Calculated properties

Within r2SCAN molecular dynamics, one impact of a neutral 25 eV He atom on adsorbate-free W(100) (incident along the normal, on a line that passes 1.36 Å from W at the top and 1.23 Å from W 1.5 Å below the top, slab at 0 K, depths below the host's highest atom, negative above it) (remark: the slab is thin for this impact; one trajectory, not a mean) is found to have a depth of the projectile (at 0.4 fs) of -3.22 Å, a depth of the projectile (at 2.2 fs) of -2.57 Å, a depth of the projectile (at 4.1 fs) of -1.92 Å, a depth of the projectile (at 6 fs) of -1.27 Å, a depth of the projectile (at 8 fs) of -0.62 Å and a depth of the projectile (at 10 fs) of 0.01 Å.
Within r2SCAN molecular dynamics, one impact of a neutral 4 eV Xe atom on adsorbate-free Pt(111) (incident at 45° from the normal, on a line that passes 0.97 Å from Pt at the top and 1.34 Å from Pt at the top, slab at 0 K, depths below the host's highest atom, negative above it) (remark: one trajectory, not a mean) is found to have a depth of the projectile (at 166.8 fs) of -1.98 Å, a depth of the projectile (at 172.8 fs) of -1.99 Å, a depth of the projectile (at 244.8 fs) of -2.68 Å, a depth of the projectile (at 280.8 fs) of -3.13 Å, a depth of the projectile (at 316.8 fs) of -3.59 Å and a depth of the projectile (at 388.8 fs) of -4.48 Å.
Within r2SCAN molecular dynamics, one impact of a neutral 5 eV Cl atom on Si(100)-2×1 fully covered by Cl-Si-Si-Cl dimers (incident along the normal, aimed at a point 0.1 Å from the highest Si atom, on a line that passes 0.75 Å from Cl 1.9 Å above the top and 0.10 Å from Si at the top, slab at 0 K, depths below the host's highest atom, negative above it) (remark: one trajectory, not a mean) is found to have a depth of the projectile (at 88.4 fs) of -3.00 Å, a depth of the projectile (at 129.9 fs) of -2.91 Å, a depth of the projectile (at 171.9 fs) of -3.01 Å, a depth of the projectile (at 213.7 fs) of -2.69 Å, a depth of the projectile (at 285.3 fs) of -1.88 Å and a depth of the projectile (at 324.3 fs) of -1.51 Å.
Within r2SCAN molecular dynamics, one impact of a neutral 25 eV Ar atom on F- and NH-containing amorphous Si$_{3}$N$_{4}$ after atomic rearrangement (incident along the normal, aimed at a point 0.1 Å from the highest Si atom, on a line that passes 0.69 Å from F 0.6 Å above the top and 0.10 Å from Si 0.8 Å below the top, slab at 0 K, depths below the host's highest atom, negative above it) (remark: one trajectory, not a mean; a learned potential made the glass) is found to have a depth of the projectile (at 1.2 fs) of -3.77 Å, a depth of the projectile (at 7.1 fs) of -3.12 Å, a depth of the projectile (at 13.1 fs) of -2.47 Å, a depth of the projectile (at 19.7 fs) of -1.84 Å, a depth of the projectile (at 29.1 fs) of -1.26 Å and a depth of the projectile (at 42.2 fs) of -0.72 Å.
Within r2SCAN molecular dynamics, one impact of a neutral 5 eV Ar atom on (0001) graphite surface (incident at 45° from the normal, on a line that passes 1.47 Å from C at the top and 0.92 Å from C at the top, slab at 0 K, depths below the host's highest atom, negative above it) (remark: one trajectory, not a mean) is found to have a depth of the projectile (at 80.6 fs) of -2.21 Å, a depth of the projectile (at 98.8 fs) of -2.51 Å, a depth of the projectile (at 117 fs) of -2.85 Å, a depth of the projectile (at 135.2 fs) of -3.20 Å and a depth of the projectile (at 153.3 fs) of -3.55 Å.
Within r2SCAN molecular dynamics, one impact of a neutral 15 eV Ar atom on adsorbate-free monoclinic HfO$_{2}$(-111) (incident along the normal, aimed at a point 0.1 Å from the highest Hf atom, on a line that passes 1.69 Å from O at the top and 0.10 Å from Hf 0.9 Å below the top, slab at 0 K, depths below the host's highest atom, negative above it) (remark: one trajectory, not a mean) is found to have a depth of the projectile (at 51.3 fs) of -1.22 Å, a depth of the projectile (at 62.6 fs) of -1.85 Å and a depth of the projectile (at 73.5 fs) of -2.47 Å.
Within r2SCAN molecular dynamics, one impact of a neutral 35 eV Ar atom on bare MgO(100) (incident along the normal, on a line that passes 1.09 Å from O at the top and 1.11 Å from Mg at the top, slab at 0 K, depths below the host's highest atom, negative above it) (remark: one trajectory, not a mean) is found to have a depth of the projectile (at 0.7 fs) of -3.91 Å, a depth of the projectile (at 5.5 fs) of -3.28 Å, a depth of the projectile (at 10.4 fs) of -2.65 Å, a depth of the projectile (at 15.2 fs) of -2.02 Å, a depth of the projectile (at 20.3 fs) of -1.39 Å and a depth of the projectile (at 24.6 fs) of -0.96 Å.